Calculations on the In vacancy at the P core of the Lomer edge dislocation in InP [F-43m] (Burgers vector 1/2⟨110⟩, line along ⟨110⟩, glide plane (001), core structure: 5/7 ring, one defect per 16.7 Å of line) with r²SCAN (remark: this method missed its lab check in Si; includes the potential of a charged line, which depends on the cell; the crystal between the cell's cores is strongly sheared; a neighbour fills the vacancy at the core or in the bulk) yield a binding energy to the dislocation (positive if they attract, charge +1) of 2.23 eV. With HSE06 on r²SCAN geometries, we obtain for H_i at the core of the vacancy-type Frank partial dislocation in Si [Fd-3m, no. 227] (Burgers vector 1/3⟨111⟩, line along ⟨110⟩, fault plane (111), core structure: 5/7 ring, with every atom fourfold, one defect per 15.4 Å of line) (remark: the same calculation in r2SCAN missed its lab check) a binding energy to the dislocation (positive if they attract, Fermi level 0.17 eV above the valence band) of 0.70 eV and a binding energy to the dislocation (positive if they attract, Fermi level 0.92 eV above the valence band) of 1.08 eV. With dielectric-dependent r²SCAN hybrid on r²SCAN geometries, we obtain for zinc on the gallium site at the undissociated basal-plane screw dislocation in gallium nitride (GaN) [P6<sub>3</sub>mc, no. 186] (Burgers vector 1/3⟨11-20⟩, line along ⟨11-20⟩, core structure: shuffle set, in the middle of a six-membered ring, one defect per 12.7 Å of line) (remark: the same calculation in r2SCAN missed its lab check in Si) a binding energy to the dislocation (positive if they attract, charge -1) of 0.54 eV.